DFT-LDA run on AlGaMg₃N₄ (Cc, monoclinic), neutral V(Mg) defect (site 3 of 3), 36-atom cell, chemical potentials of the pure elements (remark: doubtful: it includes the strain energy of another functional's geometry) finished: formation energy = 4.2 eV
DFT (PBEsol) run on LuFr₃F₆ (I4/m, tetragonal), neutral V(Fr) defect (6-fold site), 30-atom cell, chemical potentials of the pure elements finished: formation energy = 5.6 eV
r2SCAN+D3(BJ)-ATM run on Sc₂YO₄ (Cmcm, orthorhombic), neutral Oᵢ defect, 42-atom cell, chemical potentials of the pure elements (remark: doubtful: it includes the strain energy of another functional's geometry) finished: formation energy = -3.3 eV
DFT (PBEsol) run on Pt₅Mn (C2/m, monoclinic), neutral Mn(Pt) defect (site 3 of 3), supercell of 36 atoms, under manganese-rich conditions finished: formation energy = -0.9 eV
r2SCAN+rVV10 run on Ir₂Cr (P-62m, hexagonal), neutral V(Ir) defect (13-fold site), supercell of 27 atoms, under chromium-rich conditions finished: formation energy = 2.6 eV
r2SCAN+SOC run on Ir₄Y₂GeSi₃ (P-4m2, tetragonal), neutral V(Ir) defect (site 2 of 3), 30-atom cell, chemical potentials of the pure elements finished: formation energy = 2.5 eV
DFT (PBEsol) run on AlGa₂N₂As (Pm, monoclinic), neutral V(N) defect (site 2 of 4), 24-atom cell, chemical potentials of the pure elements finished: formation energy = 2.0 eV
r2SCAN meta-GGA run on Zn7SSe6 (Imm2), neutral S-on-Se antisite (site 2 of 3), 28-atom cell, from the pure elements finished: formation energy = -0.2 eV
DFT (PBEsol) run on TiHfGe₂O₈ (P2, monoclinic), neutral V(Ge) defect (site 2 of 2), 24-atom cell, chemical potentials of the pure elements finished: formation energy = 11.1 eV
HSE06 hybrid DFT run on Ga₄PdPt₃Ba₂ (C222, orthorhombic), neutral V(Ga) defect (site 2 of 3), 30-atom cell, chemical potentials of the pure elements (remark: doubtful: it includes the strain energy of another functional's geometry) finished: formation energy = 1.5 eV
MACE-MPA-0 (machine-learned potential) run on Pd₄Hf₃Ge₂Si₂ (C2/m, monoclinic), neutral V(Pd) defect, 33-atom cell, chemical potentials of the pure elements finished: formation energy = 1.6 eV
r2SCAN+rVV10 run on CdNa₄As₂ (R-3m, rhombohedral), neutral V(Na) defect (10-fold site), 28-atom cell, chemical potentials of the pure elements (remark: doubtful: it includes the strain energy of another functional's geometry) finished: formation energy = 2.1 eV